crystal  symmetry  case  functional  remark  result
(110) Cu2 Pt3 surface  P4/m, #83  12.9 Å thick layer  DFT-PBEsol  -  work function 5.02 eV
TiCu3Zn4  P4/mmm  Pd substituting for Cu (site 3 of 3), 1 in 12  DFT-PBEsol  -  density of states within about 0.4 eV of the Fermi level 0.520 states/eV per atom
(110) Au2 Ba1 Si1 surface  I4_1/amd, #141  3.8 Å thick layer  DFT-HSE06  -  ionization energy 3.60 eV
Ba2 Hg1  I4/mmm, #139  point defect In_Hg, 1 out of 9  rev-vdW-DF2  -  substitution energy 0.15 eV
D022 TaAl3  -  point defect Ru_Al (site 1 of 2), 1 out of 27  DFT-PBEsol  -  density of states within about 0.4 eV of the Fermi level 0.330 states/eV per atom
CaMg2Cu4  I4/mcm  (100) surface, 7.7 Å film  DFT-HSE06  doubtful: it includes the strain energy of another functional's geometry  surface energy 0.94 J/m2
(101) Hf1 Mo4 Ta5 surface  P4/mmm, #123  6.3 Å thick layer  r2SCAN+SOC  -  theoretical band gap 0.00 eV
Au4 In3 Sb3  P3m1, #156  -  DFT-HSE06  doubtful: it includes the strain energy of another functional's geometry  formation energy -0.10 eV/atom
C6 Nb4 Ta1 Ti1  P1, #1  point defect v_Nb[0] (site 4 of 4), 36-atom supercell  BEEF-vdW  -  density of states within about 0.4 eV of the Fermi level 0.311 states/eV per atom
Ge8 Nb1 Ti3  C222, #21  vanadium replacing Nb, 1 out of 4  r2SCAN+SOC  -  density of states within about 0.4 eV of the Fermi level 0.318 states/eV per atom
K2HSBr  P21/m  -  MACE-MPA-0 (machine-learned potential)  -  volume 29.0 Å³/atom
Pd9 Sc2 Te1  P4/mmm, #123  -  SevenNet-0 (machine-learned potential)  -  shear modulus (Hill average) 19.74 GPa; Young's modulus (Hill average) 56.43 GPa; elastic constant C11 168.6 GPa; elastic constant C12 117.6 GPa; elastic constant C13 113.3 GPa; elastic constant C33 170.7 GPa
hcp Ni  P6_3/mmc, #194  point defect Au_Ni, 1 out of 36  r2SCAN+rVV10  doubtful  net spin moment of the cell 23.42 μB
C2 Hf3 Si1  P6_3/mmc, #194  point defect B_i[0], 36-atom supercell  DFT-PBEsol  -  density of states within about 0.4 eV of the Fermi level 0.258 states/eV per atom
Ga1 Hf3 Sb2 Zr3  P-62m, #189  -  DFT-HSE06  -  density of states within about 0.4 eV of the Fermi level 0.298 states/eV per atom
Al3 La2 Si1 Zn4  P-4m2, #115  point defect v_Si[0], pure-element reservoirs, 40-atom supercell  DFT-PBEsol  -  formation energy 1.31 eV
Fe1 In12 Os3  Amm2, #38  -  rSCAN  doubtful: it includes the strain energy of another functional's geometry  formation energy -0.01 eV/atom
Al3 Ir1 Ti1  Pm-3m, #221  point defect B_i[0], 30-atom supercell  DFT (LDA)  -  density of states within about 0.4 eV of the Fermi level 0.923 states/eV per atom; net spin moment of the cell 0.003 μB; largest spin moment on one atom 0.000 μB
Cd3 Mg3 Se4 Te2  P3m1, #156  point defect Mg_Se[0] (site 2 of 4), 48-atom supercell  DFT-HSE06  doubtful  theoretical widest gap near the Fermi level 0.995 eV; net spin moment of the cell 0.499 μB; largest spin moment on one atom 0.054 μB
Mg3BeTe4  P-43m  -  DFT-PBEsol  -  mean electron effective mass 0.18 m_e
okayamalite (Ca2B2SiO7)  -  -  HSEsol  -  theoretical smallest direct gap 7.715 eV
Au3 Y4 Zn1  P4/mmm, #123  -  HSE12s  -  density of states within about 0.2 eV of the Fermi level 0.496 states/eV per atom
TaMo  C2/m  -  DFT-r2SCAN  -  formation energy -0.17 eV/atom
Al2 Ca1 O4  P2_1/m, #11  point defect Pt_Al (site 2 of 2), x_Pt = 6.25%  DFT-PBEsol  -  net spin moment of the cell 1 μB; largest spin moment on one atom 0.507 μB